DFT results

amorphous indium gallium zinc oxide with an atomic ratio of In:Ga:Zn = 1:4:1, O atom (bonded to 1 In, 1 Ga and 1 Zn; 1.52 Å from the defect) at interstitial H (charge +1; as a hydroxyl; nearest metals Ga at 2.3 Å, In at 2.5 Å, In at 2.5 Å, Ga at 2.6 Å and Ga at 2.8 Å) by r2SCAN (remark: such values missed their lab check; a learned potential made the glass) => NQCC C_Q for ¹⁷O 3.39 MHz, quadrupolar asymmetry 0.64
single Na adatom on clean MgO(100) by HSE06+D3(BJ)//r2SCAN+rVV10 (remark: the same calculation in r2SCAN+rVV10 missed its lab check on metal adatoms) => energy of adsorption from the free atom (negative for stable adsorption) -0.510 eV
Mg-doped wurtzite ZnS with Mg on 50% of cation sites, zero stress, one Zn24Mg24S48 special quasirandom structure (SQS) by HSE06 (remark: this method missed its lab check) => calculated bandgap (counting any defect levels) 3.87 eV
a-GaZnO (Ga:Zn = 5:1), O atom (neighbours Ga at 1.84 Å (which has 4 O), Ga at 1.85 Å (4 O), Ga at 2.15 Å (5 O)), undefected host, quenched structure no. 1, broadening width 1 eV, energies corrected to reproduce the experimental peak in ZnO by LAK with a full core hole on r2SCAN geometries (remark: such values missed their lab check; a learned potential made the glass) => rising-edge energy at 0.25 Mb in the O K-edge absorption spectrum 532.35 eV, intensity-weighted mean energy of the O K-edge absorption (528–548 eV) 538.65 eV, location of the 1st of 3 maxima in the O K-edge absorption cross-section 534.3 eV, O K-edge absorption peak energy (2nd of 3 peaks) 536.6 eV, oxygen K-edge NEXAFS peak position (3rd peak out of 3) 539.3 eV
a-In-Ga-Zn-O (In:Ga:Zn = 2:3:1) containing an O_i defect by HSE06 (relaxed in HSE06) (remark: a learned potential made the glass; not checked against measurements, and a related check on crystals missed) => standard deviation of the (0/-2) charge transition level over sites 0.21 eV, standard deviation of the (0/-1) charge transition level over sites 0.31 eV, standard deviation of the (-1/-2) charge transition level over sites 0.28 eV, standard deviation σ of the site-resolved (0/-2) charge-state transition levels referenced to the valence-band maximum 0.21 eV, standard deviation σ of the site-resolved (0/-1) charge-state transition levels referenced to the valence-band maximum 0.32 eV, standard deviation σ of the site-resolved (-1/-2) charge-state transition levels referenced to the valence-band maximum 0.28 eV
Sr-doped t-HfO2 (P42/nmc) with 3.12% cation substitution, 1.56% charge-compensating and 3.12% uncompensated O vacancies per O site, zero stress, one Hf31SrO61 special quasirandom structure (SQS) by HSE06 on r2SCAN+rVV10 geometries (remark: the same calculation in r2SCAN+rVV10 missed its lab check; the tetragonal cell is distorted, and is tetragonal only on average) => energy above the polar orthorhombic phase (Pca2_1) 34.1 meV per formula unit
amorphous In-Ga-Zn oxide (In:Ga:Zn = 3:1:1), Ga atom (neighbours O at 1.82, 1.83 and 1.84 Å; H at 1.59 Å; nearest metal In at 2.84 Å; 1.59 Å from the defect) at an O vacancy holding one H (charge +1; as H on metal; the missing O was bonded to 2 In, 1 Ga and 1 Zn; nearest metals Ga at 1.8 Å, Zn at 2.3 Å, In at 2.6 Å, In at 2.9 Å and In at 3.1 Å) by HSE06 ΔSCF on r2SCAN geometries (remark: not checked against measurements; a learned potential made the glass; without the cell's charged background, about 0.2 eV higher per unit of positive charge) => ΔBE(Ga 2p) relative to the Ga mean in the defect-free film -0.18 eV
a-GaZnO (Ga:Zn = 2:1), Ga atom (bonded to 5 O at 1.87 to 2.14 Å), quenched structure 5, no defects by r2SCAN (remark: such values missed their lab check; a learned potential made the glass) => quadrupole interaction constant C_Q of the ⁷¹Ga nucleus 12.9 MHz, quadrupolar asymmetry 0.74